Calculated properties

Hf(NEt2)4 adsorbed on bare Ru(0001) (associative (non-dissociative) adsorption at 0.63 nm⁻²) was studied in vdW-DF2, where its min. d(Hf–Ru), adsorbate Hf to surface Ru equals 3.07 Å.
Within r2SCAN+rVV10, Hf(NMe2)4 adsorbed on bare RuO2(110) (coverage 0.85 per nm², intact) (remark: partly dissociated, with a bond stretched by over 18%; the slab's magnetism is unchecked; the slab's magnetism is probably much exaggerated; at best metastable, as a reacted form is lower in r2SCAN+rVV10) is found to have a min. d(Hf–Ru), adsorbate Hf to surface Ru of 2.69 Å, a min. d(Hf–O), adsorbate Hf to surface O of 2.08 Å, a min. d(N–Ru), adsorbate N to surface Ru of 2.15 Å, a largest change in Hf-N bond length on adsorption of 0.371 Å, a largest change in C-N bond length on adsorption of 0.029 Å and a largest change in C-H bond length on adsorption of -0.025 Å.